DFT results

[optB86b-vdW on r2SCAN geometries] hafnium carbide in No. 225, gold diffusing by the vacancy mechanism, on C's site, paired with a vacancy of C, rich limits set by the pure elements or spontaneous vacancies, ignoring other compounds (remark: the same calculation in r2SCAN missed its lab check; diffusion in real samples may be far faster): activation energy of diffusion with equilibrium vacancies, Hf-rich = 3.74 eV, activation energy of diffusion with equilibrium vacancies, C-rich = 5.16 eV
[PBEsol on r2SCAN geometries] platinum dialuminide in No. 225, beryllium diffusing by the vacancy mechanism, on Al's site, paired with a vacancy of Al, rich limits set by the pure elements or spontaneous vacancies, ignoring other compounds (remark: the same calculation in r2SCAN missed its lab check; diffusion in real samples may be far faster): activation energy of diffusion with equilibrium vacancies, Pt-rich = 2.07 eV, activation energy of diffusion with equilibrium vacancies, Al-rich = 3.37 eV
[RPBE on r2SCAN geometries] NbN in P-6m2, K migration by the vacancy mechanism, on Nb's site, paired with a vacancy of Nb, rich limits set by the pure elements or spontaneous vacancies, ignoring other compounds (remark: the same calculation in r2SCAN missed its lab check; a structure wasn't relaxed in its final electronic state; diffusion in real samples may be far faster): activation energy of diffusion with equilibrium vacancies, Nb-rich = 5.19 eV, activation energy of diffusion with equilibrium vacancies, N-rich = 3.28 eV
[r2SCAN] molybdenum monocarbide in No. 187, nickel diffusing by the vacancy mechanism, on Mo's site, paired with a vacancy of Mo, rich limits set by the pure elements or spontaneous vacancies, ignoring other compounds (remark: this method missed its lab check; diffusion in real samples may be far faster): activation energy of diffusion with equilibrium vacancies, Mo-rich = 8.23 eV, activation energy of diffusion with equilibrium vacancies, C-rich = 7.80 eV
[r2SCAN] dimolybdenum carbide in No. 60, bismuth diffusing by the vacancy mechanism, on Mo's site, paired with a vacancy of Mo, axes a < c < b, rich limits set by the pure elements or spontaneous vacancies, ignoring other compounds (remark: this method missed its lab check; diffusion in real samples may be far faster): activation energy of diffusion with equilibrium vacancies, Mo-rich = 4.47 eV, activation energy of diffusion with equilibrium vacancies, C-rich = 4.22 eV
[r2SCAN] Ti in P63/mmc, Bi migration by the vacancy mechanism, on Ti's site, paired with a vacancy of Ti (remark: this method missed its lab check on differences between solutes): diffusion activation energy at the equilibrium vacancy concentration = 2.57 eV, activation energy of diffusion at a fixed vacancy concentration = 0.23 eV
[RPBE on r2SCAN geometries] titanium carbide in No. 225, bismuth diffusing by the vacancy mechanism, on C's site, paired with a vacancy of C, rich limits set by the pure elements or spontaneous vacancies, ignoring other compounds (remark: the same calculation in r2SCAN missed its lab check; diffusion in real samples may be far faster): activation energy of diffusion with equilibrium vacancies, Ti-rich = 2.72 eV, activation energy of diffusion with equilibrium vacancies, C-rich = 3.22 eV
[optB86b-vdW on r2SCAN geometries] Ti2AlN in P63/mmc, Ge migration by the vacancy mechanism, on Al's site, paired with a vacancy of Al (remark: the same calculation in r2SCAN missed its lab check; diffusion in real samples may be far faster): Q with thermal equilibrium vacancies (relative to bulk Al) = 3.70 eV
[PBEsol on r2SCAN geometries] zirconium in No. 194, bismuth diffusing by the vacancy mechanism, on Zr's site, paired with a vacancy of Zr (remark: the same calculation in r2SCAN missed its lab check on differences between solutes): diffusion activation energy at the equilibrium vacancy concentration = 2.69 eV, activation energy of diffusion at a fixed vacancy concentration = 0.51 eV